HSE06 ΔSCF on r2SCAN+rVV10 geometries predicts that a surface C atom (bonded to 3 H, and to N of the adsorbate; 0.5 Å above the adsorbate-free surface's top heavy atom) beside reacted NO (turned into CH3NO (with CH3 from the slab, on Si)) on a-SiO₂ with CH₃ bonded to surface Si at 4.1 groups/nm² (θ = 0.69 nm⁻²) (remark: its lab check passed, but had no case like this; one small patch, and a learned potential made the glass; other products may be lower) has a binding energy Eb of the carbon 1s level with respect to the vacuum level of the surface without adsorbates (calibrated to one measured line) of 291.08 eV. HSE06 ΔSCF on r2SCAN+rVV10 geometries predicts that a C atom (bonded to H and 2 O) of intact adsorbed HCOOH on anatase TiO₂(101) fluorinated to 5.2 terminal and 5.2 bridging F per nm² (θ = 0.86 nm⁻²) (remark: its lab check passed, but had no case like this; less sure, as electrons probably drifted into a level that the hole pulls down) has a binding energy Eb of the carbon 1s level with respect to the vacuum level of the surface without adsorbates (calibrated to one measured line) of 296.45 eV. HSE06 ΔSCF on r2SCAN+rVV10 geometries gives a C atom (in C2H5Zn; bonded to 2 H, C and Zn) of reacted ZnEt2 (split into C2H5Zn (on F) and C2H5 (on Al)) on AlN(0001) with 3/4 ML of F (1 ML = one per top-layer Al atom) (θ = 1.00 nm⁻²) (remark: its lab check passed, but had no case like this; the slab has an unscreened polarization field; the slab's own field lowers the top's lines by roughly 0.55 eV against the substrate's; other products may be lower) a binding energy Eb of the carbon 1s level with respect to the vacuum level of the surface without adsorbates (calibrated to one measured line) of 288.86 eV. PBEsol ΔSCF on r2SCAN+rVV10 geometries gives a C atom (bonded to 3 H and Al; C-Al 1.98 Å; one of 2 alike) of intact adsorbed Al2Me6 on (0001)-oriented α-Al₂O₃ with its surface hydroxylated to 15.3 bridging OH per nm² (θ = 0.73 nm⁻²) (remark: its lab check passed, but had no case like this; partly dissociated, with a bond stretched by over 18%) a binding energy Eb of the carbon 1s level with respect to the vacuum level of the surface without adsorbates (calibrated to one measured line) of 287.75 eV. HSE06 ΔSCF on r2SCAN+rVV10 geometries predicts that a C atom (in C2H6N; bonded to 3 H and N; one of 2 alike) of reacted Ta(NMe2)5 (split into C8H24FN4Ta (with F from the slab, with no bond to the surface) and C2H6N (on Si)) on Si(100)-(2×1), with one F on each dimer atom (coverage 0.85 per nm²) (remark: its lab check passed, but had no case like this; other products may be lower) has a binding energy Eb of the carbon 1s level with respect to the vacuum level of the surface without adsorbates (calibrated to one measured line) of 291.21 eV. PBEsol ΔSCF on r2SCAN+rVV10 geometries gives a C atom (in C8H20N3W; bonded to N and 3 C; one of 2 alike) of the adsorbed product of the step N-W(NtBu)2(NMe2)* + NH3 → N-W(NtBu)2(NH2)* + HNMe2 (earlier: W(NtBu)2(NMe2)2 binds at N-H and loses NMe2 as HNMe2) on β-Si3N4(0001) with 6.0 NH2 and 6.0 NH per nm² (coverage 0.67 per nm²) (remark: its lab check passed, but had no case like this; the product may have lower forms) a binding energy Eb of the carbon 1s level with respect to the vacuum level of the surface without adsorbates (calibrated to one measured line) of 290.24 eV. PBEsol ΔSCF on r2SCAN+rVV10 geometries predicts that a C atom (bonded to 3 H and C; one of 2 alike) of intact adsorbed ZnEt2 on TaN(100) (cubic, clean, distorted) (θ = 0.65 nm⁻²) (remark: its lab check passed, but had no case like this; the thin slab distorts; the surface is metastable, as it has a lower form; the slab is probably too thin, so it may be 0.4 eV off) has a C 1s core-level binding energy relative to EF (calibrated against one experimental peak) of 285.37 eV. RPBE ΔSCF on r2SCAN+rVV10 geometries predicts that a C atom (bonded to O and Cr; one of 3 alike) of intact adsorbed Cr(CO)6 on Ru(0001) with a quarter monolayer of atomic oxygen adsorbed at hcp hollows in a (2×2) arrangement (θ = 0.99 nm⁻²) (remark: its lab check passed, but had no case like this; at best metastable, as a reacted form is lower) has a C 1s core-level binding energy relative to EF (calibrated against one experimental peak) of 286.05 eV. r2SCAN ΔSCF on r2SCAN+rVV10 geometries gives a C atom (in C2H5; bonded to 2 H and C, and to 3 Ni of the surface) of the adsorbed product of the step ZnEt2 → ZnEt* + Et* on bare Ni(111) surface (θ = 1.20 nm⁻²) (remark: its lab check passed, but had no case like this; the product may have lower forms) a C 1s core-level binding energy relative to EF (calibrated against one experimental peak) of 284.02 eV. HSE06 ΔSCF on r2SCAN+rVV10 geometries gives a C atom (in C9H17N2Zr; bonded to 3 H and N; C-N 1.47 Å) of the adsorbed product of the step O-H* + ZrCp(NMe2)3 → O-Zr(C5H5)(NMe2)2* + HNMe2 on HfO₂ (amorphous, 6.7 surface OH per nm²) (θ = 0.84 nm⁻²) (remark: its lab check passed, but had no case like this; one small patch, and a learned potential made the glass; the product may have lower forms) a binding energy Eb of the carbon 1s level with respect to the vacuum level of the surface without adsorbates (calibrated to one measured line) of 290.13 eV. PBEsol ΔSCF on r2SCAN+rVV10 geometries predicts that a C atom (bonded to 3 H and Al; one of 2 alike) of intact adsorbed AlMe2(OiPr) on bare Cu(111) (coverage 0.67 per nm²) (remark: its lab check passed, but had no case like this) has a C 1s core-level binding energy relative to EF (calibrated against one experimental peak) of 282.88 eV. r2SCAN ΔSCF on r2SCAN+rVV10 geometries gives a C atom (in C2H5Zn; bonded to 3 H and C) of the adsorbed product of the step ZnEt2 → ZnEt* + Et* on pristine InP (110) facet (θ = 0.68 nm⁻²) (remark: its lab check passed, but had no case like this; the product may have lower forms) a binding energy Eb of the carbon 1s level with respect to the vacuum level of the surface without adsorbates (calibrated to one measured line) of 289.64 eV. RPBE ΔSCF on r2SCAN+rVV10 geometries predicts that a C atom (bonded to 3 H and C) of intact adsorbed BuNH2 on bare Co(0001) surface (θ = 1.19 nm⁻²) (remark: its lab check passed, but had no case like this; the hole is probably overscreened in this small cell) has a C 1s core-level binding energy relative to EF (calibrated against one experimental peak) of 284.86 eV. r2SCAN ΔSCF on r2SCAN+rVV10 geometries predicts that a C atom (in CH3; bonded to 3 H, and to 3 W of the surface; one of 3 alike) of the adsorbed product of the step AlMe* → Al* + Me* (earlier: AlMe3 monomer dissociates at its bond to Me, then the fragment gives Me to the face) on bare W(110) surface (θ = 0.88 nm⁻²) (remark: its lab check passed, but had no case like this; the product may have lower forms) has a C 1s core-level binding energy relative to EF (calibrated against one experimental peak) of 284.43 eV. PBEsol ΔSCF on r2SCAN+rVV10 geometries gives a C atom (bonded to 3 H and Si; C-Si 1.85 Å) of intact adsorbed SiMe2(NMe2)2 on pristine bixbyite-type In₂O₃(111) (θ = 0.56 nm⁻²) (remark: its lab check passed, but had no case like this) a binding energy Eb of the carbon 1s level with respect to the vacuum level of the surface without adsorbates (calibrated to one measured line) of 289.66 eV. r2SCAN ΔSCF on r2SCAN+rVV10 geometries predicts that a C atom (in C3H8N; bonded to 3 H and C) of reacted Ti(NEtMe)4 (split into C9H24N3Ti (on Si and Ti) and C3H8N (on Ti)) on bare C54-TiSi2(001) (coverage 0.64 per nm²) (remark: its lab check passed, but had no case like this; the thin slab distorts; the surface is metastable, as it has a lower form; other products may be lower) has a C 1s core-level binding energy relative to EF (calibrated against one experimental peak) of 284.90 eV.